DFT results

| compound | space group | system | functional | DD-RSH-CAM depth of the C vacancy's deepest charge transition level from the nearer of the VBM and CBM [eV] |
|---|---|---|---|---|
| Li4C3 | C2/m, #12 | carbon vacancy defect (VC) | the study of a defect in DD-RSH-CAM (with r²SCAN's lattice and size correction) | 0.88 |